Calculations on CO2 adsorbed on bare CoSi2(111), ending in a Si-Co-Si trilayer (coverage 0.91 per nm², intact) with rev-vdW-DF2 (remark: not checked against measurements) yield an adsorption energy, defined as E(adsorbate/surface) − E(surface) − E(free adsorbate) of -0.68 eV.